{"formula": "K₂CdGeO₄", "sg": "I4̄", "xc": "r2SCAN+D3(BJ)-ATM", "remark": "doubtful", "directional harmonic mean hole mass ⟨1/m_h*⟩⁻¹ [m_e]": 4.868}
{"formula": "BiIn₃Se₆", "sg": "P2₁/m", "xc": "DFT-PBEsol", "directional harmonic mean hole mass ⟨1/m_h*⟩⁻¹ [m_e]": 1.350, "isotropic shear modulus μ (Hill approximation) [GPa]": 14.78, "Young's modulus (Voigt–Reuss–Hill average) [GPa]": 37.12, "Poisson's ratio (Voigt–Reuss–Hill average)": 0.256, "polycrystalline longitudinal sound velocity [km s⁻¹]": 2.647}